diamond cubic Si, Al_Si–In_Si, charge -1, spin 1/2, about C3v symmetry, nucleus: Si with 4 Si at 2.35 to 2.36 Å, 5.81 Å from the atom with the most spin, mean of 3 alike | PBEsol on HSE06 geometries | integrated spin magnetization in the atom's Voronoi volume 0.013 electrons